Simulation summary

- ordered In0.125Al0.875N (Cm, monoclinic), P atom occupying a N lattice site, chemically ordered alloy, 2a site, 4 Al neighbors, mean bond length 1.94 Å: r²SCAN (remark: this charge state isn't settled) distance from the P atom to its nearest neighbour, Al (charge +1) 2.25 Å, displacement of the P atom from the lattice site (charge +1) 0.04 Å, distance from the P atom to its nearest neighbour, Al (charge 0) 2.22 Å, displacement of the P atom from the lattice site (charge 0) 0.06 Å